crystal; space group; system; theory; remark; energy of substitution [eV]
lithium niobite (LiNbO2); R3m; Mo(Nb) center, substituted fraction x = 1/13; AM05; doubtful: it includes the strain energy of another functional's geometry; 3.04
KBiO2; C2/c; Pb substituting for Bi, 1 in 8; hybrid DFT (HSE06); doubtful: it includes the strain energy of another functional's geometry; 1.47
ScCuGa2; P4/mmm; Nb substituting for Sc, 1 in 8; BEEF-vdW; doubtful: it includes the strain energy of another functional's geometry; 0.51
NaRb5O2Te; P4/mmm; Cl(Te) center, substituted fraction x = 1/4; r2SCAN+D3(BJ); -; -0.77
WZnAl2; I4/mmm; Ga substituting for Al, 1 in 18; DFT-LDA; doubtful: it includes the strain energy of another functional's geometry; 0.21
Pd2Si; Fm-3m; Ga substituting for Si, 1 in 8; DFT (PBEsol); -; 0.27
ZnNiCu2Te4; I-42m; Se(Te) center, substituted fraction x = 1/16; hybrid DFT (HSE06); -; -0.30
Ga6InAs7; R3; Bi(As) center (site 2 of 3), substituted fraction x = 1/14; DFT (PBEsol); -; 1.09
PdTi4; I4/mmm; Nb(Ti) center (next to 1 Pd and 13 Ti), substituted fraction x = 1/20; DFT (PBEsol); -; -0.13
Zn4Cd3O7; Cm; Mn(Zn) center (site 3 of 4), substituted fraction x = 1/12; hybrid DFT (HSE06); -; -0.76
Pb7STe6; C2/m; Sn(Pb) center (site 4 of 4), substituted fraction x = 1/21; DFT (r2SCAN); -; 0.51
Tl3VSe4; I-43m; Cl substituting for Se, 1 in 16; PET-OMat-S (machine-learned potential); -; -1.04
enargite-type copper selenophosphate; -; Co(Cu) center (site 2 of 2), substituted fraction x = 1/12; SevenNet-l3i5 (machine-learned potential); -; 0.39
C40 TaSi2; P6422; La substituting for Ta, 1 in 18; hybrid DFT (HSE06); doubtful: it includes the strain energy of another functional's geometry; 4.05
fluorite-type Sn2Pt; -; Ni(Pt) center, substituted fraction x = 1/8; SevenNet-l3i5 (machine-learned potential); -; 0.83
Ta7Mo; P4/mmm; Re substituting for Mo, 1 in 4; rev-vdW-DF2; doubtful: it includes the strain energy of another functional's geometry; -0.61